When a neutral Al vacancy in Sr3Ga3Al2 (P2_1/m) (32-atom cell) is calculated with r²SCAN+SOC, the density of states within about 0.4 eV of the Fermi energy is 0.420 states/eV per atom. We ran HISS on a neutral Hf vacancy (next to 6 Te) in HfZrSe2Te2 (P3m1) (48-atom cell) (remark: doubtful: the cell, or its vacuum, may be too small for this result) and found that its density of states within about 0.4 eV of the Fermi energy is 0.141 states/eV per atom. When a neutral F vacancy in elpasolite Rb2NaVF6 (30-atom cell) is calculated with HSE06, the density of states within about 0.4 eV of the Fermi energy is 0.140 states/eV per atom, the spin polarisation of the electronic states near the Fermi level is 100 %, the total spin moment ms of the cell is 7 Bohr magnetons and the largest local magnetic moment (spin contribution) is 2.156 Bohr magnetons. We ran rev-vdW-DF2 on a neutral Se vacancy (4-fold site) in Ag4Sn3Se8 (R-3m) (30-atom cell) and found that its density of states within about 0.4 eV of the Fermi energy is 0.407 states/eV per atom. When Zn substituting for Al (next to 6 Al and 6 Cr) in HfCrAlC (P-6m2) (1 in 8) is calculated with r²SCAN, the density of states within about 0.4 eV of the Fermi energy is 0.385 states/eV per atom, the spin polarisation of the electronic states near the Fermi level is 11.48 %, the total spin moment ms of the cell is 14.89 Bohr magnetons and the largest local magnetic moment (spin contribution) is 2.009 Bohr magnetons. When Si substituting for C in Nb2C (Pnma) (1 in 8) is calculated with r²SCAN, the density of states within about 0.4 eV of the Fermi energy is 0.440 states/eV per atom. We ran WC on Al incorporated on the Ge sublattice in BaAu3Ge (C2/m) (1 in 6) and found that its density of states within about 0.4 eV of the Fermi energy is 0.364 states/eV per atom. We ran HSE06 on a neutral Ta vacancy (site 1 of 2) in Ta2Mo3CrC6 (P3m1) (48-atom cell) and found that its density of states within about 0.4 eV of the Fermi energy is 0.288 states/eV per atom. When a neutral Cu vacancy in BaCuGa3 (I4mm) (25-atom cell) is calculated with LDA, the density of states within about 0.4 eV of the Fermi energy is 0.441 states/eV per atom. We ran HSE06 on Cl substituting for O in ScGeO (P4/nmm) (1 in 8) and found that its density of states within about 0.4 eV of the Fermi energy is 0.171 states/eV per atom. We ran PBEsol on vanadium incorporated on the Ta sublattice in theta-TaN (P-6m2) (1 in 18) and found that its density of states within about 0.4 eV of the Fermi energy is 0.072 states/eV per atom. When a neutral Bi vacancy in Ba5BiAs2 (I4/mcm) (32-atom cell) is calculated with PBEsol (remark: doubtful: it relaxed to a cell whose proportions differ from the given one's by over 8%), the density of states within about 0.4 eV of the Fermi energy is 0.711 states/eV per atom.